DFT results

Formula  Space group  Theory  Result
ScCrRh14  P4/mmm  DFT (r2SCAN)  DOS(E_F) 1.05 per eV per atom
YPdPt2Ga2  P-3m1  DFT (r2SCAN)  CIELAB lightness 80; a* (CIELAB colour) 1; b* (CIELAB color) 8; CIELAB chroma C* 8